Computed values

r²SCAN ΔSCF predicts that interstitial O in zinc-blende InP in F-43m (charge 0, atom: O with 1 P at 1.58 Å and 1 In at 2.09 Å, part of the defect) (remark: such values missed their lab check; one k-point can split like atoms by about 0.3 eV) has a core-level O 1s binding-energy shift (relative to O on P's site at charge +1) of -0.47 eV, an initial-state part of the O 1s shift (relative to O on P's site at charge +1) of -1.58 eV and a final-state (screening) part of the O 1s shift (relative to O on P's site at charge +1) of 1.11 eV.
transition-state theory on rev-vdW-DF2//r²SCAN+rVV10 predicts that PH3 adsorbed on amorphous HfO2 with 6.7 OH per nm² (1.19 nm² cell, gas at 10 Pa) (remark: not checked against measurements; one patch of a glass that a learned potential made) has a log10 of the equilibrium fractional coverage by the intact molecule, ignoring reactions (250 °C) of -6.6.